Computed values

A Ga atom (bonded to 4 O; 3.22 Å from the defect) at interstitial H (charge -1; as a hydroxyl; nearest metals Zn at 2.3 Å, Ga at 2.5 Å, In at 2.7 Å, In at 3.0 Å and Ga at 3.1 Å) in amorphous In-Ga-Zn-O (In:Ga:Zn = 2:3:1) was studied in r²SCAN (remark: such values missed their lab check; a learned potential made the glass; it may ionize in a larger cell; metals trap two of the electrons, and in HSE06 such forms are almost never as stable as charge +1; includes a lasting rearrangement of the glass), where its ⁷¹Ga C_Q equals 18.2 MHz and its asymmetry ηQ of the quadrupole coupling tensor equals 0.82.

Within HSE, a vacancy of O next to interstitial H in HfZrO4 (space group Pc) (on the O site with 2 Hf + 2 Zr neighbours at a mean 2.19 Å, net spin 0 μB at charge -1 and 1 μB at charge -2, in a metastable form at charge -2) (remark: such values missed their lab check) is found to have a Franck–Condon energy EFC in final charge state -1, from the ground-state geometry of initial charge state -2 of 0.85 eV, a Huang–Rhys factor in charge state -1, starting from the geometry of charge state -2 of 24, an effective phonon energy at charge -1, -1/-2 configuration coordinate of 27 meV and an effective phonon energy at charge -2, -1/-2 configuration coordinate of 25 meV.

Zn_Al at the Σ5 (310)[001] STGB in L1₂ Al3Sc (solute on the Al site 0.4 Å away from the interface plane, boundary area of 1.06 nm² per solute atom) was studied in r²SCAN (remark: not checked against measurements), where its E_seg relative to a substitutional site in bulk Al3Sc (negative if bound) equals -0.25 eV.

Within r2SCAN ΔSCF on r2SCAN+rVV10 geometries, a C atom (in C2H5; bonded to 2 H and C, and to 3 Ni of the surface) of the adsorbed product of the step ZnEt2 → ZnEt* + Et* on bare Ni(111) surface (adsorbate coverage of 1.20 per nm²) (remark: not checked against measurements; the product may have lower forms) is found to have a ΔBE (C 1s, adsorbate-free surface WF added) vs. C bonded to 3 H and C in DEZn gas of -1.41 eV, an initial-state part of the C 1s shift (relative to C bonded to 3 H and C in gaseous ZnEt2, after adding the adsorbate-free surface's work function) of 2.37 eV and a final-state (screening) part of the C 1s shift (relative to C bonded to 3 H and C in gaseous ZnEt2, after adding the adsorbate-free surface's work function) of -3.78 eV.

Within r2SCAN+rVV10 on rev-vdW-DF2 geometries, an ordered monolayer of the phosphonic acid C6H7O3P (R-PO(OH)2 → RPO3H* + ½ H2, R = phenyl) on bare (0001) surface of θ-TaN ending in an Ta layer (Γ = 3.36 molecules nm⁻², 1/cell) (remark: not checked against measurements; the uncoated surface has a lower, rebuilt form; a packing that reacted further is lower, so the layer may not last) is found to have a ΔE_rxn per molecule (vs uncoated surface + gas, negative if favourable) of -3.39 eV.

One impact of a neutral 50 eV Xe atom on fluorinated monoclinic HfO2(-111), with 18.3 F per nm² (incident along the normal, on a line that passes 1.14 Å from F 1.0 Å above the top and 1.30 Å from Hf 0.5 Å below the top, slab at 0 K, depths below the host's highest atom, negative above it) was studied in r2SCAN molecular dynamics (remark: one trajectory, not a mean), where its projectile kinetic energy Ek at time 49.6 fs equals 16.30 eV, its projectile kinetic energy Ek at time 53.7 fs equals 12.81 eV, its projectile kinetic energy Ek at time 113.8 fs equals 0.64 eV, its projectile kinetic energy Ek at time 221.5 fs equals 2.82 eV, its projectile kinetic energy Ek at time 310.7 fs equals 3.21 eV and its projectile kinetic energy Ek at time 370.5 fs equals 3.18 eV.

the decomposition of adsorbed Mo(HI)(NH)I to adsorbed Mo(NH)I and HI over the Mo/N-terminated (001) surface of β-Mo2N was studied in harmonic transition-state theory on RPBE//rev-vdW-DF2 (remark: the program warned about an electronic state), where its base-10 logarithm of the forward reaction rate constant in s⁻¹ at 200 °C equals 12.2, its base-10 logarithm of the forward reaction rate constant in s⁻¹ at 300 °C equals 12.3, its base-10 logarithm of the forward reaction rate constant in s⁻¹ at 400 °C equals 12.4 and its log10 of the reverse reaction rate per site in s⁻¹ at unit coverages and 300 °C equals 10.9.

SiH3 adsorbed on Ir(111) precovered with 1.9 hfac per nm² (1.61 nm² cell, hfac: hexafluoroacetylacetonate) was studied in rev-vdW-DF2 (remark: a bond is so stretched that an adsorbate may be little more than its pieces; an adsorbed state may be short-lived), where its net atoms-in-molecules (AIM) charge of the adsorbate equals 0.83 e, its work function shift upon adsorption equals -0.16 eV and its largest harmonic frequency of the adsorbed species equals 2124 cm^-1.

Within HSE06 on r2SCAN geometries, an O atom (bonded to 3 Ga at 1.90 to 1.92 Å) in amorphous InGaO_x (In/Ga = 1/5) (defect-free quenched configuration #5) (remark: such values missed their lab check; a learned potential made the glass) is found to have a ¹⁷O QCC (C_Q) of 5.45 MHz.

Within harmonic transition-state theory on r2SCAN+rVV10//rev-vdW-DF2, the reaction Mo(CH2CHCH2)Cp(CO)2* → Mo(CH2CHCH2)Cp(CO)* + CO* on Mo(110) precovered with 9.1 NH per nm² (supercell area of 1.75 nm²) (remark: the same calculation in rev-vdW-DF2 missed its lab check on clean surfaces' barriers; the layer has a lower arrangement that the search missed; may be too fast, as any rise to the separated fragments isn't counted) is found to have a base-10 logarithm of the forward reaction rate constant in s⁻¹ at 200 °C of 1.0, a base-10 logarithm of the forward reaction rate constant in s⁻¹ at 300 °C of 3.2, a base-10 logarithm of the forward reaction rate constant in s⁻¹ at 400 °C of 4.8 and a log10 of the reactive sticking coefficient at 300 °C, neglecting site blocking by the layer of 0.0.

Within PBEsol ΔSCF on HSE06 geometries, an Al atom (bonded to 5 O at 1.76 to 2.08 Å; 3.6 Å from the defect's centre; 4.5 Å into the amorphous Al2O3 from the interface) at an O vacancy (charge +2; 3.5 Å into the amorphous Al2O3 from the interface) in a stack of Al2O3 layer on the (001) surface of germanium (remark: atoms' shifts narrowly missed their lab check; one small model of the interface; includes a wider rearrangement of the stack; the frozen core made Al's shifts 12% off in test molecules) is found to have a ΔBE(Al 2p) vs. the interior mean of defect-free amorphous Al2O3 of 1.02 eV, an Al 2p ΔBE (initial-state part, ref. mean BE inside a-Al2O3 without the defect) of 1.09 eV and a final-state contribution to the Al 2p core-level shift relative to the mean line inside defect-free amorphous Al2O3 of -0.07 eV.

A Cl atom (bonded to Ga of the surface) of reacted Cl2 (split into Cl (on N) and Cl (on Ga)) on bare GaN(10-10) surface (adsorbate coverage of 1.01 per nm²) was studied in PBEsol ΔSCF on r2SCAN+rVV10 geometries (remark: not checked against measurements; other products may be lower), where its BE(Cl 2p3/2) − BE(Cl 2p3/2, Cl bonded to Cl in Cl2 gas) equals -4.45 eV.

Within HSE06 on r2SCAN geometries, an O atom (bonded to 2 In, 1 Ga and 1 Zn at 1.83 to 2.33 Å) in amorphous InGaZnO4 (cooled at 3 K/ps) (defect-free, quenched sample 6) (remark: such values missed their lab check; a learned potential made the glass) is found to have a ¹⁷O QCC (C_Q) of -2.79 MHz.

Within ωB97M-V/SMD//B3LYP-D4, the second transition state for cleavage of the Si-N bond in the silicon nitride cluster model Si(OH)3-NH2 by aqueous HF2⁻ (2 further explicit waters, etchant at 1 mol/L, associative path; at this point: Si-N breaks) is found to have a WBI of the Si–N bond to the leaving group of 0.14, an intrinsic atomic orbital (IAO) charge on the Si center of 1.95 e and an IAO partial charge of the leaving nitrogen atom of -0.85 e.

Within HSE06 on r2SCAN geometries, an O atom (of a hydroxyl; neighbours Zn at 1.94 Å (which has 5 O), Zn at 1.97 Å (5 O); H at 0.966 Å; 0.97 Å from the defect) at interstitial H (charge -1; as a hydroxyl; nearest metals Zn at 2.3 Å, Zn at 2.4 Å, Ga at 2.7 Å, Zn at 2.9 Å and Ga at 3.0 Å) in amorphous In-Ga-Zn-O (In:Ga:Zn = 2:1:3) (remark: such values missed their lab check; a learned potential made the glass; it may ionize in a larger cell; metals trap two of the electrons, and in HSE06 such forms are almost never as stable as charge +1) is found to have a ¹⁷O QCC (C_Q) of -7.58 MHz and an asymmetry ηQ of the quadrupole coupling tensor of 0.63.

Within r²SCAN, the C_i defect in monoclinic gallium(III) oxide (in the q = +4 charge state) is found to have an on-site IFC of C (softest axis) of 20.8 eV/Å², an on-site force constant of C along the intermediate principal axis of 57.6 eV/Å² and an on-site IFC of C (stiffest axis) of 80.9 eV/Å².